DFT results

Crystal	Symmetry	System	Theory	Remark	Result
C on N's site with added H near the interface of Si3N4 on the polar faces of GaN	-	3.9 Å into the GaN from interface 1, the Ga face, (0001), of GaN against Si3N4	HSE06 hybrid DFT	one site in one model; shallow levels aren't counted	stable charge across the gap of GaN 0.00 e
Zr–O bond cleavage in ZrF3-OZr(OH)3 (a cluster model of ZrO2) by HF together with H3O⁺ in aqueous solution	-	3 further explicit waters, etchant at 1 mol/L, its parts already together, a path on which the metal first binds the new group	r²SCAN-D4/SMD//B3LYP-D4	this method missed its lab check; the change with temperature is unreliable; the metal has fewer neighbors than in many solids, so may react far more easily than its film; the metal may hold too few waters; ωB97M-V's barriers on metals are below measured ones; forms with a further bridge, which can be much lower, were left out	log10 of the Eyring rate per bond in s⁻¹ (80 °C, 1 mol/L of preassociated etchant) 7.1
atomic Al adsorbed on Al/Sc-terminated Al3Sc(111) precovered with 15.3 Al per nm²	-	2.03 nm² cell	optB88-vdW//rev-vdW-DF2	the same calculation in rev-vdW-DF2 missed its lab check on clean surfaces; an adsorbed state may be short-lived	formation energy (against Al(s)) 0.30 eV
tungsten carbide	P-6m2	free-standing 0.71 nm thick (0001) film, 5 atomic layers, both faces W-terminated, with 6.8 H atoms/nm² adsorbed in an ordered layer on the top face	PBEsol + non-self-consistent spin-orbit coupling on rescaled r²SCAN geometries	-	density of states at the Fermi level (per atom of the conductor) 0.424 states/(eV atom)
the aqueous cleavage of the Si-N bond of Si(NHSiH3)2(NH2)-NH2 (a cluster model of silicon nitride) by HF with H3PO4	-	3 further explicit waters, etchant at 1 mol/L, its parts already together, associative path	LC-ωPBE-D3(BJ)/SMD//B3LYP-D4	this method missed its lab check; ωB97M-V's Si-N barriers are far below those from measured etch rates	Gibbs energy barrier at 25 °C (largest rise from the reactants or any minimum reached first) 44.9 kJ/mol; log10 of the Eyring rate per bond in s⁻¹ (25 °C, 1 mol/L of preassociated etchant) 4.9
dissociation of adsorbed Al(CH3CH(CH2)CH3)2(EtCp) into Al(CH3CH(CH2)CH3)2* and EtCp* on Al/Ru-terminated RuAl(110)	-	-	harmonic transition-state theory on optB88-vdW//rev-vdW-DF2	the same calculation in rev-vdW-DF2 missed its lab check on barriers; an adsorbate's ring lies on the surface, and has nearly left its metal	log10 of the forward rate constant in s⁻¹ (200 °C) 10.9; log10 of the forward rate constant in s⁻¹ (300 °C) 11.5; log10 of the forward rate constant in s⁻¹ (400 °C) 11.8
zirconium	P6_3/mmc	cleavage on the (10-11) plane, cut between atomic planes 2.06 Å apart	r2SCAN meta-GGA	r2SCAN probably overstates the clean faces' magnetism	largest atomic magnetic moment (at a rigid opening of 0.6 Å) 0.15 μB; largest atomic magnetic moment (at a rigid opening of 0.8 Å) 0.20 μB; largest atomic magnetic moment (at a rigid opening of 0.99 Å) 0.20 μB; largest atomic magnetic moment (at a rigid opening of 1.05 Å) 0.20 μB; largest atomic magnetic moment (at a rigid opening of 3.6 Å) 0.13 μB; largest atomic magnetic moment (rigidly separated, far apart) 0.23 μB
tungstenite (tungsten disulfide)	P6_3/mmc	H-Mo pair (H_i–Mo_W), 2H polytype, at the measured lattice, charge +1, Cs symmetry, local vibrational mode: the 2nd highest of 5	RPBE	-	harmonic wavenumber 1576 cm-1
reaction Ir(C2H4)2(Cp)* → Ir(C2H4)2* + (Cp)* on Ir(211) precovered with 5.5 H per nm²	-	1.82 nm² cell	RPBE//rev-vdW-DF2	an adsorbate's ring lies on the surface, and has nearly left its metal; the barrier may be far too high, as the path may not begin at the reactant's lowest pose	activation barrier from the adsorbed reactant 1.58 eV
interstitial H near the interface of HfO2 on Ge(001)	-	3.8 Å into the amorphous HfO2 from interface 1, the upper (001) face of Ge against HfO2, bonded to 1 O at charge +1, bonded to 3 Hf at charge -1	HSE06 hybrid DFT	one site in one model; its rebonding leaves an atom further out short of a bond	net spin moment (charge state -1) 0.00 μB; length of the H atom's shortest bond, to Hf (charge state -1) 2.129 Å; intrinsic atomic orbital (IAO) charge of the H atom (charge state -1) -0.32 e
solid Cr(C10H9)2 (C10H9 has SMILES Cc1cc2cccc[c-]2c1)	-	molecular crystal, space group P21/c, 2 formula units per primitive cell	r²SCAN+rVV10//rev-vdW-DF2	the same calculation in rev-vdW-DF2 missed its lab check on differences between like compounds	static sublimation energy (no vibrations) 126.1 kJ/mol; sublimation enthalpy at 298 K 121.2 kJ/mol
reaction Zr(CH3O)(MeCp)* → Zr(MeCp)* + CH3O* on Si-terminated ZrSi2(021) (axes c < a < b)	-	-	optB88-vdW//rev-vdW-DF2	the same calculation in rev-vdW-DF2 missed its lab check	activation barrier from the adsorbed reactant 0.69 eV